First-principles data

At the TPSS level, hexagonal TaB2 (under uniaxial strain of -1.5% in the [0001] direction, other dimensions fixed) shows an electronic density of states near the Fermi level (within about 0.2 eV) of 0.322 states/eV per atom and an average electron speed at the Fermi level of 8.975 10⁵ m/s. According to DFT (PBEsol), TiPtGe2 (#26) (-3% uniaxial deformation along [010]) has an atomic volume of 16 A^3/atom.